DFT results

Task: estimate the DD-PBE0 on HSE06 geometries result for a complex of Ga-site Fe and N-site P in gallium(III) nitride (charge -1, spin 2, about Cs symmetry, nucleus: Ga with 3 N at 1.95 Å and 1 P at 2.20 Å, 3.75 Å from the atom with the most spin).
Answer: ⁶⁹Ga quadrupole coupling constant -11.1 MHz and atomic spin population (Voronoi partitioning) 0.006 electrons

Task: estimate the RPBE result for a 2-atom Mg cluster on Pt(111) (lowest form found, unreacted with the surface) (remark: the same calculation in r2SCAN+rVV10 missed its lab check).
Answer: island binding energy per atom with respect to well-separated adatoms (> 0 if bound) -0.12 eV, energy required to detach a single atom from the cluster onto the bare surface as an isolated adatom -0.24 eV, energy per atom relative to the bulk metal -1.20 eV and binding energy per atom relative to free atoms (positive = bound) 2.54 eV

Q: What does DFT (PBEsol) give for Ru diffusion along the Σ5 (001) twist grain boundary in fcc Rh (remark: the same calculation in r2SCAN missed its lab check; not relaxed in its magnetic state)?
A: The segregation energy relative to the most stable site in bulk Rh (negative = favourable) is -0.07 eV.

Task: estimate the PBEsol on HSE06 geometries result for a complex of Al-site Ca and Al-site Zr in α-aluminium oxide (space group R-3c, rhombohedral) (charge +2, spin 1, about C1 symmetry, nucleus: Al with 6 O at 1.79 to 2.16 Å, 2.16 Å from the atom with the most spin) (remark: the isotropic part lacks core polarization).
Answer: isotropic hyperfine parameter a for ²⁷Al -7.21 MHz and ²⁷Al dipolar hyperfine coupling b (A∥ = a_iso + 2b) 0.07 MHz

Task: estimate the RPBE result for an ordered alloy with Ir substituting for 1 of 16 Mo atoms in molybdenum (space group Im-3m, cubic) (uncharged Mo15Ir ordered cell, symmetry Pm-3m, pulled along [100] under uniaxial stress).
Answer: true tensile stress at 1% strain 3.14 GPa, true tensile stress at 2.5% strain 7.50 GPa, true tensile stress at 5% strain 13.7 GPa, true tensile stress at 7.5% strain 18.2 GPa, true tensile stress at 10% strain 20.9 GPa and true tensile stress at 11.2% strain 21.4 GPa

Q: What does DFT (r2SCAN) give for B on Si's site next to Mg on Si's site in 4H-SiC (space group P63mc) (4H polytype, charge -2, C1 symmetry, local vibrational mode: the highest of 3, mostly of atoms other than the defect's B, in a phonon gap) (remark: its lab check passed, but had no case like this)?
A: The harmonic vibrational frequency is 702 cm⁻¹ and the harmonic LVM frequency for ¹⁰B instead of ¹¹B at the defect B site is 704 cm⁻¹.

Q: What does BEEF-vdW on rev-vdW-DF2 geometries give for an ordered monolayer of the sulfonic acid C10H5F17O3S (R-SO3H → RSO3* + H*, R = 1H,1H,2H,2H-perfluorodecyl, H* on a surface anion) on pristine MgO(100) (areal density 3.79 nm⁻², 2-molecule supercell) (remark: not checked against measurements)?
A: The SAM formation energy per molecule vs the unfunctionalized surface and gas-phase precursor (negative if exothermic) is -2.76 eV.

Q: What does RPBE at r2SCAN's lattice give for a N antisite on the B site in cubic boron nitride (charge +1, C3v symmetry, atom: the defect's N, with 3 N as neighbours)?
A: The Einstein frequency along the stiffest axis (all other atoms fixed) is 830 cm⁻¹.